Calculated properties

We ran r2SCAN on VTiGe (Pmm2, orthorhombic) and found that its λep is 0.292 and its electronic mean free path at T = 300 K is 5.492 nm. When C54 titanium disilicide is calculated with PBEsol, the λep is 0.268 and the electronic mean free path at T = 300 K is 12.54 nm. When NbW (Amm2) is calculated with PBEsol, the λep is 0.270 and the electronic mean free path at T = 300 K is 14.95 nm. When Cu3Ag2 (C2/m, monoclinic) (with the lattice vectors of Pd2Cu3) is calculated with r2SCAN, the λep is 0.133 and the electronic mean free path at T = 300 K is 42.34 nm. When YCu5 (F-43m) is calculated with r2SCAN, the λep is 0.367 and the electronic mean free path at T = 300 K is 5.825 nm. We ran PBEsol on SnNi4Zr (F-43m, cubic) (with the lattice vectors of ZrNi4Zn) and found that its λep is 0.372 and its electronic mean free path at T = 300 K is 4.160 nm. When MoCu2 (Fd-3m) is calculated with r2SCAN, the λep is 0.476 and the electronic mean free path at T = 300 K is 3.354 nm. We ran PBEsol on AuPdPtMg (Pmmm, orthorhombic) and found that its λep is 0.257 and its electronic mean free path at T = 300 K is 16.31 nm. We ran PBEsol on Rh3Ag (Cmmm) and found that its λep is 0.488 and its electronic mean free path at T = 300 K is 3.538 nm. We ran r2SCAN on LiRu2W (Fm-3m, cubic) (with the lattice vectors of WRu2Zn) and found that its λep is 0.475 and its electronic mean free path at T = 300 K is 4.847 nm. When SnPt7 (Fm-3m, cubic) is calculated with r2SCAN, the λep is 0.408 and the electronic mean free path at T = 300 K is 3.413 nm. We ran r2SCAN on AlGaZn2Ca (Imm2, orthorhombic) (with the lattice vectors of LaZn2GaAl) and found that its λep is 0.397 and its electronic mean free path at T = 300 K is 11.10 nm.